Computed values

Within DFT (r2SCAN), a Zn atom (bonded to 4 O; 3.71 Å from the defect) at interstitial H (charge -1; as H on metal; nearest metals Zn at 1.7 Å, Zn at 1.7 Å, Zn at 3.1 Å, Zn at 3.1 Å and Zn at 3.3 Å) in amorphous In-Ga-Zn oxide (In:Ga:Zn = 1:3:6) (remark: not checked against measurements; a learned potential made the glass; usually not the lowest form at this charge; without the cell's charged background, about 0.2 eV higher per unit of positive charge; with the core hole its sign may differ) is found to have an initial-state Zn 1s core-level shift (CLS) from the mean Zn binding energy in the defect-free film of -0.27 eV and an initial-state zinc 1s core-electron binding energy minus that of the same atom without the defect of -0.06 eV.